DFT results

With ωB97M-V/SMD//B3LYP-D4, we obtain for transition state 3 of HF2⁻/NH4⁺ attack on the Zr-O bond of the ZrO2 model cluster Zr(OH)3-OZr(OH)3 in water (3 further explicit waters, etchant at 1 mol/L, its parts already together, a path on which the metal first binds the new group; at this point: 2 H transfers) a Wiberg bond order between the central Zr and the leaving O of 0.60, a charge of the central Zr in Knizia's intrinsic atomic orbital scheme of 1.81 e and an IAO charge on the leaving O of -0.85 e.

Calculations on the first transition state in the aqueous cleavage of the Zr-O bond of Zr(OH)3-OZr(OH)3 (a cluster model of ZrO2) by F⁻ (6 further explicit waters, etchant at 1 mol/L, a path on which the metal first binds the new group; at this point: Zr-F forms) with ωB97M-V/SMD//B3LYP-D4 yield a Wiberg bond order between the central Zr and the leaving O of 0.49, a charge of the central Zr in Knizia's intrinsic atomic orbital scheme of 1.74 e, an IAO charge on the leaving O of -0.84 e and a Wiberg index for the partially formed Zr-F bond of 0.12.

Calculations on the first transition state in the aqueous cleavage of the Zr-O bond of ZrF3-OSi(OH)3 (a cluster model of a silicate of Zr) by HF2⁻ (3 further explicit waters, etchant at 1 mol/L, a path on which the metal first binds the new group; at this point: Zr-F forms and H transfer) with ωB97M-V/SMD//B3LYP-D4 yield a Wiberg bond order between the central Zr and the leaving O of 0.74, a charge of the central Zr in Knizia's intrinsic atomic orbital scheme of 1.86 e, an IAO charge on the leaving O of -0.97 e and a Wiberg index for the partially formed Zr-F bond of 0.08.

Calculations on the second transition state in the aqueous cleavage of the Zr-O bond of Zr(OH)3-OZr(OH)3 (a cluster model of ZrO2) by HF (no further explicit waters, etchant at 1 mol/L, a path on which the metal first binds the new group; at this point: H transfer) with ωB97M-V/SMD//B3LYP-D4 yield a Wiberg bond order between the central Zr and the leaving O of 0.47, a charge of the central Zr in Knizia's intrinsic atomic orbital scheme of 1.86 e and an IAO charge on the leaving O of -0.85 e.